Calculated properties

We ran r²SCAN+rVV10 with HSE06 band edges on the hexagonal BN (0001)/K$_{3}$As (0001) heterojunction and found that its valence band offset E$_{v}$(BN) − E$_{v}$(K$_{3}$As) is -4.30 eV and its conduction band offset E$_{c}$(BN) − E$_{c}$(K$_{3}$As) is 0.492 eV.